Simulation summary

We ran HSE06 on triclinic BaLaZnNbO6 (space group P1) (under uniaxial strain of -2% in the [001] direction) and found that its calculated smallest direct gap is 4.883 eV.

We ran PBEsol on trigonal Al4NP2As (space group P3m1) (pressure: 7.5 GPa) and found that its volume is 17 Å³/atom.

We ran PBEsol+DMFT on rhombohedral niobium gallium oxide (NbGaO2) (space group R-3m) and found that its largest lasting moment of a d shell in the paramagnet is 0.091 μB, its largest instantaneous moment of a d shell is 1.535 μB and its mass enhancement of the quasiparticles is 1.083.

We ran MACE-MPA-0 (machine-learned potential) on orthorhombic intermetallic CdZn5 (space group Cmmm) and found that its formation energy is 0.1 eV/atom.

When monoclinic CoPtIr2Ge2Si6 (space group Pm) (-3% (001) biaxial strain, out-of-plane dimension fixed) is calculated with r²SCAN+SOC, the density of states within about 0.4 eV of the Fermi level is 0.246 states/eV per atom, the energy relative to the unstrained cell is 34.02 meV/atom and the mean in-plane stress, positive in tension is -12.84 GPa.

We ran evGW0@r²SCAN on tetragonal Pb2Zn2SeTe3 (space group P-4m2) and found that its calculated band gap is 0.5 eV.

We ran PBEsol on tetragonal Zr3V2C3N2 (space group I4/mmm) and found that its formation energy is -1.1 eV/atom.

When trigonal Eu2H3F (space group P-3m1) is calculated with PBEsol, the elastic constant C13 is 35.70 GPa, the elastic constant C33 is 70.18 GPa, the elastic constant C44 is 31.94 GPa, the largest spin moment on one atom is 6.610 μB, the Poisson's ratio (Hill average) is 0.290 and the longitudinal speed of sound in a polycrystal is 3.618 km/s.

When cubic intermetallic WNi7 (space group Fm-3m) is calculated with PET-OMat-S (machine-learned potential) (remark: without LO-TO splitting), the highest zone-center phonon frequency is 274 cm-1.

We ran SevenNet-l3i5 (machine-learned potential) on monoclinic cesium nickel platinum selenide (Cs4NiPtSe4) (space group Cm) and found that its bulk modulus is 19 GPa.

When tetragonal scheelite lutetium niobate (+1.6% (001) biaxial strain) is calculated with PBEsol (remark: doubtful), the hole mass (harmonic mean over directions) is 1.999 m_e.

We ran PET-OMat-S (machine-learned potential) on NbCo2 (space group P63/mmc) (+1.6% biaxial strain in the (0001) plane) and found that its energy relative to the unstrained cell is 7.676 meV/atom and its mean in-plane stress, positive in tension is 5.810 GPa.

When trigonal cadmium mercury zinc sulfide (Cd4HgZnS6) (space group P3m1) (keeping the Cd4HgZnSe6 lattice) is calculated with HSE06, the calculated band gap is 1.5 eV.

We ran r2SCAN on CsBi4Te6 (space group C2/m) (-1% biaxial strain in the (100) plane) and found that its mean electron effective mass is 0.23 m_e.

When monoclinic ZrTeSe4 (space group C2/m) (+1.5% (100) biaxial strain) is calculated with rev-vdW-DF2 (remark: doubtful), the hole mass (harmonic mean over directions) is 0.130 m_e.

When trigonal titanium tin tantalum sulfide (TiSnTaS6) (space group P3m1) (under uniaxial strain of +0.5% in the [11-20] direction) is calculated with HSE06+D3(BJ), the density of states within about 0.2 eV of the Fermi level is 0.228 states/eV per atom, the energy relative to the unstrained cell is 0.205 meV/atom and the uniaxial stress, positive in tension is 0.729 GPa.

When TiRh4Zn2Ge (space group P4/mmm) is calculated with HSE06, the lowest optical phonon at the zone centre (negative if imaginary) is 123.6 cm⁻¹.

We ran rSCAN on orthorhombic barium strontium zirconium oxide (BaSrZr2O6) (space group Imm2) (under uniaxial strain of -1% in the [100] direction) and found that its calculated band gap is 4.0 eV.

When C16H8N2 (space group P-1) (at 1 GPa) is calculated with r²SCAN+D3(BJ), the lowest optical phonon at the zone centre (negative if imaginary) is 67.17 cm⁻¹.

When tetragonal intermetallic GdCoPb5 (space group P4/mmm) (-1% (001) biaxial strain) is calculated with r2SCAN, the density of states within about 0.2 eV of the Fermi level is 0.515 states/eV per atom, the spin polarisation near the Fermi level is -28.67 %, the largest spin moment on one atom is 7.141 μB, the energy relative to the unstrained cell is 1.111 meV/atom and the mean in-plane stress, positive in tension is -0.721 GPa.

When tetragonal K2HgSiTe4 (space group I-42m) is calculated with PBEsol (remark: doubtful), the mean electronic relative permittivity is 8.494 and the long-wavelength refractive index (mean over directions) is 2.914.

We ran rVV10 on tetragonal carbon disulfide (space group P42/mnm) and found that its volume is 26 Å³/atom.

We ran HSEsol on ScHSSe (space group Cmc21) (+3% biaxial strain in the (010) plane, other dimensions held) and found that its calculated band gap is 2.1 eV.

We ran HISS on tetragonal Ag2NiGeSe4 (space group I-4) (AFM, alternating (001) planes) and found that its net magnetic moment is 0.0 μB/atom.